Crystal; Symmetry; System; Method; Remark; Result
rhombohedral LiNbO3; R3c; substitutional vanadium impurity at the Nb site; DD-RSH-CAM; this method missed its lab check on levels; "zero-phonon energy for hole capture at a centre of charge -1 3.22 eV; E_rel (h⁺ capture at q = -1) 1.49 eV; average vibrational quantum for hole capture by a center of charge -1 77 meV; Huang–Rhys factor S (lower bound, hole capture, q = -1) 19.4; classical barrier for nonradiative hole capture in charge state -1 0.50 eV; photoluminescence peak energy for radiative recombination of a valence-band hole with the defect in charge state -1 1.72 eV"
clean Mo(110); -; band of the antisymmetric C-H stretch of CH3 bonded to C (one mode per cell) at the reacting site before the step Et* → CH2=CH2* + H* (earlier: Et is adsorbed alone), cell covering 1.1 square nanometres; rev-vdW-DF2; such values missed their lab check in r2SCAN+rVV10; harmonic normal-mode frequency 3026 1/cm